DFT results

[r2SCAN on r2SCAN+rVV10 geometries] hydroxyl-covered monoclinic HfO2(-111) with OH densities of 2.3 nm⁻² (terminal) and 2.3 nm⁻² (bridging), Si atom (in C3H9Si; bonded to 3 C, and to O of the surface) of reacted SiMe3Cl (split into C3H9Si (on O) and Cl (on Hf)), coverage 0.76 per nm² (remark: other products may be lower): ground-state Bader charge of Si = 2.88 e, QTAIM charge of Si in the presence of the core hole, including the hole's charge = 2.13 e, adsorbate Bader electron gain in the core-hole state (overstates charge transfer) = 0.23